Simulation summary

According to ωB97M-V//ωB97X-D3(BJ), the gas-phase ion-pair dissociation e⁻ + ZrCl(OH) → Zr(OH)⁺ + Cl⁻ + e⁻ (remark: not checked against measurements; a ground state's spin is unsure) has a minimum energy thermochemically required for the reaction at 0 K of 7.75 eV. At the PBE0-D3(BJ)//ωB97X-D3(BJ) level, the EI fragmentation CF3COOH + e⁻ → [OH]⁺ + CF3CO + 2e⁻ (gas phase) (parent molecule: trifluoroacetic acid) shows a minimum energy thermochemically required for the reaction at 0 K of 17.59 eV. According to r2SCAN-D4//ωB97X-D3(BJ), the gas-phase dissociative ionization e⁻ + GaHEt → GaH⁺ + C2H5 + 2 e⁻ (remark: not checked against measurements) has a minimum energy thermochemically required for the reaction at 0 K of 9.63 eV. According to CCSD(T)//ωB97X-D3(BJ), the gas-phase dissociative electron attachment e⁻ + SiH(NHMe) → SiH + NHMe⁻ (remark: not checked against measurements) has a minimum energy thermochemically required for the reaction at 0 K of 3.89 eV. At the CCSD(T)//ωB97X-D3(BJ) level, the electron-attachment-induced dissociation of vapor-phase CHF=CF into C2HF⁻ and neutral F (parent molecule: 1,2-difluorovinyl radical) (remark: not checked against measurements) shows a minimum energy thermochemically required for the reaction at 0 K of 2.53 eV. According to CCSD(T)//ωB97X-D3(BJ), the gas-phase ion-pair formation e⁻ + ReO2Me → Re(O)Me⁺ + O⁻ + e⁻ (remark: not checked against measurements; some of this molecule's thresholds have a large triples correction; a ground state's spin is unsure) has a minimum energy thermochemically required for the reaction at 0 K of 13.86 eV. At the CCSD(T)//ωB97X-D3(BJ) level, dissociative electron capture by gaseous POF2 to give PF2 + O⁻ (remark: not checked against measurements) shows a minimum energy thermochemically required for the reaction at 0 K of 3.71 eV. At the B2GP-PLYP-D3(BJ)//ωB97X-D3(BJ) level, gas-phase Ti(NH2)3⁺ production via e⁻ + Ti(NH2)4 → Ti(NH2)3⁺ + NH2 + 2e⁻ (remark: not checked against measurements) shows a minimum energy thermochemically required for the reaction at 0 K of 9.99 eV.